Simulation summary

- Ag4 Cu1 Pd5 (Amm2, No. 38): DFT (PBEsol) DOS near EF (about ±0.4 eV) 0.674 states/eV per atom, mixing energy relative to Ag2Cu3 and Ag2Pd3 in the I4/mmm structure -27.13 meV per atom
- CdI2-type SiS2: r2SCAN meta-GGA calculated maximum gap around the Fermi energy 1.665 eV, calculated HOMO-LUMO energy gap ΔEHL 1.665 eV
- In1 Sc2 Se1 (R-3m, No. 166), Sn substitutional on In, 1 in 7: r2SCAN meta-GGA substitution energy -0.43 eV
- Bi1 Cu1 Sn1 Te3 (P21/m, No. 11), (110) surface, 7.7 Å film: BEEF-vdW (remark: doubtful: it includes the strain energy of another functional's geometry) surface energy per unit area 0.21 J/m2
- Co1 Cs2 F1 S2 (P-3m1, No. 164), neutral vacancy on the S sublattice, 24-atom cell: r2SCAN meta-GGA (remark: doubtful) total spin magnetic moment of the cell 2 Bohr magnetons, maximum local spin moment 0.770 Bohr magnetons
- Ag2 Au1 In2 Pd2 (C2/m, No. 12), (100) surface, 9.1 Å film: HSE03 DOS near EF (about ±0.2 eV) 0.352 states/eV per atom
- Al2 Ge2 Sr3 (Immm, No. 71): r2SCAN meta-GGA a 4.234 Å, cell parameter along the b axis 4.872 Å, lattice parameter c 19.23 Å, density 3.869 g/cc, mean nearest-neighbour (NN) spacing 2.905 Å, closest atom–atom distance 2.551 Å
- Sr2Ir2GaSi (P4mm), neutral Ar interstitial, 24-atom cell: r2SCAN meta-GGA largest displacement of a host atom 0.224 Å
- Ba2 C1 I2 N2 (C2/m, No. 12), neutral I-on-C antisite, 28-atom cell: DFT (PBEsol) calculated maximum gap around the Fermi energy 1.459 eV, calculated HOMO-LUMO energy gap ΔEHL 0.433 eV
- Mo1 Pt2 (Cmcm, No. 63), Pb substitutional on Mo, 1 in 12: r2SCAN meta-GGA DOS near EF (about ±0.4 eV) 0.574 states/eV per atom
- Mo1 Zn3 (Pm-3m, No. 221), (111) surface, 6.6 Å film: DFT (PBEsol) surface energy per unit area 2.08 J/m2
- In4 S3 Se3 (Pm, No. 6), ultrathin sheet, 1 layer: HSE06+D3(BJ) (remark: doubtful) ionization potential 5.42 eV
- Fe1 Ni8 Pt2, (100) slab, about 12 Å thick (on the ordered crystal's own axes): r2SCAN meta-GGA magnetic moment per atom 0.91 μB/atom
- beta-RbCrCl3, (100) surface, 12.0 Å film: r2SCAN meta-GGA (remark: not the ground state) electron affinity (EA) 2.84 eV
- AsOF (P21/c), Ge substituting for As, 1 in 8: DD-r²SCANH (remark: doubtful) calculated maximum gap around the Fermi energy 4.413 eV
- InGa2Al3P6 (P-4m2), neutral Ga-on-Al antisite (site 1 of 2), 24-atom cell: DD-RSH-CAM calculated maximum gap around the Fermi energy 2.501 eV, calculated HOMO-LUMO energy gap ΔEHL 2.501 eV
- Ge3S2I2 (C2/m), sheet, 2 layers: r2SCAN meta-GGA (remark: doubtful) reciprocal of the direction-averaged inverse hole effective mass 0.141 m0
- YPdAs2 (C2/m), neutral Y-on-Pd antisite, 32-atom cell, from the pure elements: HSE06 hybrid DFT (remark: doubtful: it includes the strain energy of another functional's geometry) E_form -1.32 eV
- Ba2SrAg (Pnma): DFT (PBEsol) θD from elastic constants 116.7 K
- Cu1 Ni3 Y2 (P63/mmc, No. 194), (10-10) surface, 8.8 Å film: r2SCAN meta-GGA electron work function 3.10 eV
- beta-Nb2C, B substitutional on C (site 1 of 2), 16.7% B: HSE06 hybrid DFT DOS near EF (about ±0.4 eV) 0.380 states/eV per atom
- Br1 Co1 Te1 (C2/m, No. 12), ultrathin sheet, 5 layers: N12-SX ionization potential 5.32 eV
- I1 N1 U1, neutral vacancy on the U sublattice in a sheet, 24-atom cell: DFT (PBEsol) (remark: doubtful) electron work function 4.23 eV
- Ag7 Au1 Bi2 In4 Sb2 (Cm, No. 8): DFT (PBEsol) average volume per atom 21.8 A^3/atom
- YScCu2O2TeSe (Imm2): SevenNet-0 (machine-learned potential) heat of formation -1.83 eV/atom
- Nb1 S2 Te2 W1, P substitutional on S (next to 2 Nb and 1 W) in a sheet, 1 in 12: DFT (PBEsol) (remark: doubtful: the cells may differ in a second way, such as a distortion that only some of them made, so their differences needn't come from the stated change) DOS near EF (about ±0.4 eV) 0.515 states/eV per atom
- La1 P1 S1 Zn1 (R-3m, No. 166), (11-20) surface, 8.6 Å film: HSE06 hybrid DFT ionization potential 4.72 eV
- epsilon-FeSi (P213, No. 198): PBEsol0 calculated maximum gap around the Fermi energy 2.116 eV, calculated HOMO-LUMO energy gap ΔEHL 2.116 eV; vs measured: band gap 0.06 eV (cubic, approximate, below 100 K; gap closes at higher temperature)
- Fe1 Ni4 Zr1 (F-43m, No. 216), Cu substitutional on Ni, 1 in 16: r²SCAN+rVV10 substitution energy 0.39 eV
- Y3Sn7 (Cmmm): MS0 DOS near EF (about ±0.2 eV) 0.383 states/eV per atom
- Cd4 S1 Se3 (Amm2, No. 38): r2SCAN meta-GGA average volume per atom 28.0 A^3/atom
- Hf1 Nb2 Sn1 (P21/m, No. 11), (100) surface, 8.5 Å film: HSE12 DOS near EF (about ±0.2 eV) 0.599 states/eV per atom